First-principles data

formula & system & method & remark & result \\
\hline
amorphous Ga-Zn oxide (Ga:Zn = 1:5) & O atom (neighbours Zn at 1.91 Å (which has 4 O), Zn at 1.92 Å (4 O), Zn at 1.92 Å (4 O), Zn at 2.41 Å (4 O); 2.79 Å from the defect) at interstitial H (charge -1; as H on metal; nearest metals Zn at 1.6 Å, Zn at 1.6 Å, Zn at 2.8 Å, Zn at 2.9 Å and Zn at 3.2 Å) & r2SCAN ΔSCF & not checked against measurements; a learned potential made the glass; usually not the lowest form at this charge; includes a lasting rearrangement of the glass; without the cell's charged background, about 0.2 eV higher per unit of positive charge & core-electron binding energy shift ΔCEBE of O 1s from the O mean in the defect-free film -0.58 eV \\
aminated monoclinic HfO2(001), with 3.8 bridging NH2 and 3.8 bridging OH per nm² & O atom (in CO2; bonded to C, and to Hf of the surface) of reacted CO2 (turned into CH2NO2 (with NH2 from the slab, on Hf)), coverage 0.95 per nm² & PBEsol ΔSCF on r2SCAN+rVV10 geometries & not checked against measurements; the surface is metastable, as it has a lower form; other products may be lower & O 1s binding energy shift relative to O bonded to C in gas-phase CO$_2$ -4.97 eV \\